Calculated properties

Q: What does DFT (r2SCAN) give for monoclinic Cu2As2O7 (#15)?
A: The enthalpy of formation is -1.11 eV atom⁻¹.